Computed values

LDA+SOC gives As3 I4 P1 Te4 (space group P3m1, #156) (remark: doubtful: it includes the strain energy of another functional's geometry) an E_mix (ref. TeAsI and TePI, both P3m1) of 1.418 meV/atom.